CoTeBr (space group Pmmn)
functional: MACE-MPA-0 (machine-learned potential)
remark: doubtful: it includes the strain energy of another functional's geometry
ΔEf: -0.3 eV per atom

cubic Ta6GaSb (space group Pm-3), molybdenum at the tantalum position, 1 out of 24
functional: HSE06
electronic density of states near the Fermi level (within about 0.4 eV): 0.755 states/eV per atom

cubic BaYB12 (space group Fm-3m), neutral interstitial yttrium, 56-atom host supercell, chemical potentials taken from the elemental phases
functional: PET-OMAD-S (machine-learned potential)
ΔEf: 2.9 eV

rhombohedral In3AlN4(11-20) slab (space group R-3m), thickness t = 8.0 Å
functional: r²SCAN
surface energy γ: 1.8 J/m²

orthorhombic zinc tantalate (ZnTa2O6) (space group Imm2), (100) facet, thickness t = 8.4 Å
functional: HSE06
surface energy γ: 1.1 J/m²

triclinic Pb3CdSn2S6 (space group P-1), neutral tin on the lead site (site 1 of 2), 36-atom host supercell, chemical potentials taken from the elemental phases
functional: PBEsol
ΔEf: 0.2 eV

rhombohedral Hf2Mn3Fe (space group R-3m)
functional: PBEsol
degree of spin polarisation around EF: 11.71 %
largest local spin magnetic moment μ_spin: 1.511 μ_B

Hf2Nb2SeS3Te4 (space group P1)
functional: r2SCAN+D3(BJ)
mixing enthalpy with respect to Cm HfNbSe2Te2 and Cm HfNbS2Te2: 4.646 meV atom⁻¹

rhombohedral Au2AgSn4(10-11) slab (space group R-3m), thickness t = 11.6 Å
functional: PET-MAD-S 1.6 (machine-learned potential)
surface energy γ: 0.6 J/m²

SnGe5Te6 (space group Cm)
functional: WC
computed width of the largest electronic gap close to EF: 0.427 eV
computed gap between the highest occupied and lowest unoccupied levels: 0.427 eV

Sc4HfTiO10 (space group Cm), Hg substituting for Sc (site 1 of 4), 1 in 12
functional: HSE06
substitutional energy: 11.2 eV

monoclinic InGa3As3Sb (space group Pm), neutral antimony on the arsenic site (next to 3 Ga and 1 In), 32-atom host supercell, chemical potentials taken from the elemental phases
functional: HSE06
remark: doubtful: it includes the strain energy of another functional's geometry
ΔEf: 0.3 eV